DFT results

Within a collision-limit estimate on r2SCAN-D4//PBE0-D3(BJ), the gas-phase reaction InMe2(GeH3) → InMe2 + GeH3 (remark: not checked against measurements) is found to have an upper-bound log10 k(p→∞) at 200 °C, with k in s⁻¹ of -8.8, an upper-bound log10 k(p→∞) at 300 °C, with k in s⁻¹ of -4.2 and an upper-bound log10 k(p→∞) at 400 °C, with k in s⁻¹ of -1.0. Within a collision-limit estimate on ωB97M-V//PBE0-D3(BJ), the gas-phase reaction TiCl3(NMe2) → TiCl3 + NMe2 (remark: not checked against measurements; unsure, as CCSD(T) disagrees) is found to have an upper-bound log10 k(p→∞) at 400 °C, with k in s⁻¹ of -2.4. the gas-phase reaction Pd(C5Me5)2 → Pd(C5Me5) + C5Me5 was studied in a collision-limit estimate on PBE0-D3(BJ) (remark: not checked against measurements; a ground state's spin is unsure), where its upper-bound log10 k(p→∞) at 200 °C, with k in s⁻¹ equals -6.5, its upper-bound log10 k(p→∞) at 300 °C, with k in s⁻¹ equals -1.7 and its upper-bound log10 k(p→∞) at 400 °C, with k in s⁻¹ equals 1.7. the gas-phase reaction AlMeCl2(AsH3) → AlMeCl2 + AsH3 was studied in a collision-limit estimate on PBE0-D3(BJ) (remark: not checked against measurements), where its upper-bound log10 k(p→∞) at 200 °C, with k in s⁻¹ equals 11.5 and its upper-bound log10 k(p→∞) at 300 °C, with k in s⁻¹ equals 12.6. Within a collision-limit estimate on r2SCAN-D4//PBE0-D3(BJ), the gas-phase reaction [LaMe3]2 → 2 LaMe3 (remark: not checked against measurements) is found to have an upper-bound log10 k(p→∞) at 200 °C, with k in s⁻¹ of -4.8, an upper-bound log10 k(p→∞) at 300 °C, with k in s⁻¹ of -0.6 and an upper-bound log10 k(p→∞) at 400 °C, with k in s⁻¹ of 2.3.